How well do first-principles methods describe YPtAs (P63/mmc)?

Lattice constant c. Calculations give 15.37 Å with r2SCAN meta-GGA. Measurements give 15.165 Å (AlB2-derivative).

Lattice constant a. Calculations give 4.266 Å with r2SCAN meta-GGA. In the lab it is 4.25 Å (AlB2-derivative).